Simulation summary

1. tetragonal AlZn6Mg8CuTe16 (I-42m), lithium dopant on a magnesium site: the study of a defect (r2SCAN, along one configuration coordinate) room-temperature spectral width of the acceptor emission 0.23 eV, defect electron-phonon coupling strength (Huang-Rhys S) 6.0